Computed values

Q: What does MACE-MPA-0 (machine-learned potential) give for CrCu2Pd (P4/mmm) (on the lattice of CrPt2Pd) (remark: without LO-TO splitting)?
A: The highest zone-center phonon is 188 cm⁻¹.

Task: estimate the PBEsol result for ordered Ba2AsCl0.5Br0.5 (P2/m) (remark: doubtful).
Answer: electron effective mass 0.43 electron masses

Task: estimate the r2SCAN+D3(BJ) result for CaMgAsCl (R-3m) (remark: without LO-TO splitting).
Answer: highest zone-center phonon 302 cm⁻¹

Task: estimate the r2SCAN result for NaIr3B (P6/mmm).
Answer: volume 14 Å³ per atom

Task: estimate the HISS result for ordered Sc0.2In0.6Ga0.2N (R3m).
Answer: theoretical band gap 2.2 eV

Q: What does PBEsol give for YAl2GaN4 (Pmm2)?
A: The lowest optical phonon at the zone centre (negative if imaginary) is 127.2 cm⁻¹, the mean electronic relative permittivity is 5.973 and the long-wavelength refractive index (mean over directions) is 2.444.

Task: estimate the r2SCAN+SOC result for ordered Ge0.5Si2.5C (R3m).
Answer: density of states within about 0.2 eV of the Fermi level 0.132 states/eV per atom

Q: What does r2SCAN give for ScCuSi (P6_3/mmc)?
A: The density of states within about 0.2 eV of the Fermi level is 0.397 states/eV per atom.

Q: What does r2SCAN give for LaLuAg2Cu2Zn6 (Imm2) (-0.8% biaxial strain in the (010) plane)?
A: The lowest optical phonon at the zone centre (negative if imaginary) is 53.91 cm⁻¹.

Q: What does r2SCAN give for ordered KSrAs0.5P0.5 (P-4m2) (on the lattice of K2Ba2AsP)?
A: The lowest optical phonon at the zone centre (negative if imaginary) is 53.54 cm⁻¹, the mean electronic relative permittivity is 5.280 and the long-wavelength refractive index (mean over directions) is 2.298.

Task: estimate the r2SCAN result for GeBiTe3 (R-3) (+1.5% uniaxial strain along [1-100]).
Answer: theoretical band gap 0.6 eV

Task: estimate the PBEsol result for Ag3LuBr6 (R3) (remark: without LO-TO splitting).
Answer: highest zone-center phonon 171 cm⁻¹